Computed values

Formula & Symmetry & Case & Method & Result \\
\hline
AlV$_{2}$N & No. 166 & - & PBEsol+DMFT & maximum PM-phase persistent d-shell moment 0.376 Bohr magnetons; largest unscreened (instantaneous) d-shell local moment 1.852 Bohr magnetons \\
HfCo$_{2}$Si$_{2}$ & No. 139 & $\mathrm{Bi_{Si}}$, doped with 25% bismuth & PBEsol+DMFT & maximum PM-phase persistent d-shell moment 0.210 Bohr magnetons; largest unscreened (instantaneous) d-shell local moment 1.356 Bohr magnetons \\
V$_{2}$W$_{2}$S$_{7}$Se & No. 1 & $\mathrm{Ta_{V}}$ (site 1 of 2), 1/4 substitution & PBEsol+DMFT & maximum PM-phase persistent d-shell moment 0.689 Bohr magnetons; largest unscreened (instantaneous) d-shell local moment 1.879 Bohr magnetons \\
TiZnSiO$_{5}$ & No. 9 & $\mathrm{In_{Zn}}$, 1/4 substitution & PBEsol+DMFT & maximum PM-phase persistent d-shell moment 0.979 Bohr magnetons; largest unscreened (instantaneous) d-shell local moment 1.379 Bohr magnetons \\
TiFePd4 & Cmmm & neutral Pd vacancy (site 1 of 2), 36-atom cell & PBEsol+DMFT & maximum PM-phase persistent d-shell moment 2.507 Bohr magnetons; largest unscreened (instantaneous) d-shell local moment 2.714 Bohr magnetons \\
Nb$_{5}$SrO$_{8}$ & No. 83 & - & PBEsol+DMFT & maximum PM-phase persistent d-shell moment 0.053 Bohr magnetons; largest unscreened (instantaneous) d-shell local moment 1.540 Bohr magnetons \\
anti-CdI2-type Ti$_{2}$O & - & $\mathrm{N_{O}}$, doped with 25% nitrogen & PBEsol+DMFT & maximum PM-phase persistent d-shell moment 0.076 Bohr magnetons; largest unscreened (instantaneous) d-shell local moment 1.582 Bohr magnetons \\
ZrNiGe & Pnma & (001) surface, 3.6 Å film & PBEsol+DMFT & maximum PM-phase persistent d-shell moment 0.064 Bohr magnetons; largest unscreened (instantaneous) d-shell local moment 1.014 Bohr magnetons; quasiparticle mass renormalisation 1.116 \\
PtCo$_{6}$Rh & No. 123 & - & PBEsol+DMFT & maximum PM-phase persistent d-shell moment 0.815 Bohr magnetons; largest unscreened (instantaneous) d-shell local moment 1.655 Bohr magnetons \\
W$_{2}$NbTiN$_{4}$ & No. 38 & - & PBEsol+DMFT & maximum PM-phase persistent d-shell moment 0.037 Bohr magnetons; largest unscreened (instantaneous) d-shell local moment 1.574 Bohr magnetons \\
Cu$_{2}$Y$_{2}$Te & No. 187 & $\mathrm{Mn_{Cu}}$ (site 2 of 2), doped with 5.56% manganese & PBEsol+DMFT & maximum PM-phase persistent d-shell moment 3.031 Bohr magnetons; largest unscreened (instantaneous) d-shell local moment 3.280 Bohr magnetons \\
Co$_{5}$V$_{3}$ & No. 65 & neutral $\mathrm{Vac_{Co}}$ (site 1 of 3), 32-atom supercell & PBEsol+DMFT & maximum PM-phase persistent d-shell moment 0.361 Bohr magnetons; largest unscreened (instantaneous) d-shell local moment 1.892 Bohr magnetons \\